an extra Co atom in borosilicate glass with four B to 15 Si (charge +1, mean over cells) was studied in r2SCAN (remark: not checked against measurements; the glass is a bond-switching model), where its barrier to migrate 10 Å from its lowest site equals 0.76 eV.
interstitial Cu in amorphous Ga2O3 (charge +2, mean over cells) was studied in DD-PBE0 on r2SCAN geometries (remark: not checked against measurements; a learned potential made the glass; a lower path may be missing), where its barrier to migrate 10 Å from its lowest site equals 3.35 eV.
Within HSE06 on r2SCAN geometries, Na_i in CDO (SiCOH), CH3/Si = 2/3 (charge +1, mean over cells) (remark: not checked against measurements; the glass is a bond-switching model) is found to have a barrier to migrate 10 Å from its lowest site of 0.80 eV.
Co_i in CDO (SiCOH), CH3/Si = 2/3 (charge +1, mean over cells) was studied in HSE06 on r2SCAN geometries (remark: not checked against measurements; the glass is a bond-switching model), where its barrier to migrate 10 Å from its lowest site equals 0.71 eV.
Within r2SCAN+rVV10 on r2SCAN geometries, an extra Cu atom in amorphous Ge2As3Se5 (charge +1, mean over cells) (remark: not checked against measurements; a learned potential made the glass; the guest binds to a flaw of the glass in some cells) is found to have a barrier to migrate 10 Å from its lowest site of 0.92 eV.
Within r2SCAN, interstitial Rh in amorphous HfO2 (charge 0, mean over cells) (remark: not checked against measurements; a learned potential made the glass) is found to have a barrier to migrate 10 Å from its lowest site of 2.42 eV.
an interstitial Ca in 42% H a-SiC:H (charge 0, mean over cells) was studied in HSE06 on r2SCAN geometries (remark: not checked against measurements; the glass is a bond-switching model; a lower path may be missing), where its barrier to migrate 10 Å from its lowest site equals 2.77 eV.
interstitial Ru in amorphous Si3N4 (charge +1, mean over cells) was studied in PBEsol on r2SCAN geometries (remark: not checked against measurements; a learned potential made the glass; the guest binds to a flaw of the glass in some cells; a lower path may be missing), where its barrier to migrate 10 Å from its lowest site equals 3.56 eV.
interstitial Na in densified vitreous SiO2 (charge +1, mean over cells) was studied in PBEsol on r2SCAN geometries (remark: not checked against measurements; the glass is a bond-switching model), where its barrier to migrate 10 Å from its lowest site equals 0.92 eV.
Within DD-PBE0 on r2SCAN geometries, interstitial Cu in amorphous La2Hf2O7 (charge +1, mean over cells) (remark: not checked against measurements; a learned potential made the glass) is found to have a barrier to migrate 10 Å from its lowest site of 1.68 eV.
Within r2SCAN+rVV10 on r2SCAN geometries, an extra La atom in hydrogenated amorphous silicon, with 10% H (charge +1, mean over cells) (remark: not checked against measurements; a learned potential made the glass; a saddle is unconfirmed; a lower path may be missing; may be too low, as a lower state was found) is found to have a barrier to migrate 10 Å from its lowest site of 2.84 eV.
interstitial Li in amorphous CaMgSi2O6 (charge +1, mean over cells) was studied in HSE06 on r2SCAN geometries (remark: not checked against measurements; a learned potential made the glass), where its barrier to migrate 10 Å from its lowest site equals 1.13 eV.
a single Bi atom inserted into an amorphous SiCN:H network with 39 at.% H (charge 0, mean over cells) was studied in HSE06 on r2SCAN geometries (remark: not checked against measurements; the glass is a bond-switching model; charge or spin leaves the guest in some cells; an electronic state is unsure), where its barrier to migrate 10 Å from its lowest site equals 2.17 eV.
interstitial Cu in amorphous MgSiO3 (charge 0, mean over cells) was studied in HSE06 on r2SCAN geometries (remark: not checked against measurements; a learned potential made the glass), where its barrier to migrate 10 Å from its lowest site equals 1.77 eV.
Within HSE06 on r2SCAN geometries, an extra Na atom in amorphous ZrSiO4 (charge +1, mean over cells) (remark: not checked against measurements; a learned potential made the glass) is found to have a barrier to migrate 10 Å from its lowest site of 1.62 eV.
Within PBEsol on r2SCAN geometries, an excess Cu atom in BPSG with B:P:Si = 3:2:14 (charge 0, mean over cells) (remark: not checked against measurements; the glass is a bond-switching model) is found to have a barrier to migrate 10 Å from its lowest site of 1.03 eV.